SiH2F-SiH3 + HO2⁻ reaction in water (Si–Si bond oxidation, silicon cluster model), microsolvated by 3 additional H2O, c(etchant) = 1 mol/L, oxidation in multiple steps by ωB97M-V/SMD//B3LYP-D4 (remark: this method missed its lab check; the change with temperature is unreliable) => activation free energy at 80 °C (largest rise from the reactants or any earlier minimum) 33.9 kJ/mol, base-10 logarithm of the per-bond Eyring rate in s⁻¹ at 80 °C and an etchant concentration of 1 mol L⁻¹ 7.9
w-CuBr with a 180° domain wall on (10-10), zigzag IDB*, +3% biaxial strain in the c-plane by HSE06 on r2SCAN+rVV10 geometries (remark: not checked against measurements) => domain wall formation energy per unit area 68.1 mJ/m², areal energy barrier for rigid domain-wall motion by one step 104.0 mJ/m²
CH3CH2CH3 adsorbed on Al-terminated θ-CuAl2(001) by rev-vdW-DF2 => ΔZPVE on adsorption 0 eV, q_ads (Bader) -0.07 e, work function shift on adsorption at 1 adsorbate per 1.46 nm² -0.11 eV, upper end of the adsorbate's harmonic vibrational spectrum 2998 cm⁻¹
gas-phase reaction MoOF3 + H2 → Mo(O)HF2 + HF by r2SCAN-D4//PBE0-D3(BJ) (remark: not checked against measurements) => apparent enthalpy barrier of the single step at 298 K, relative to infinitely separated reactants 84.2 kJ/mol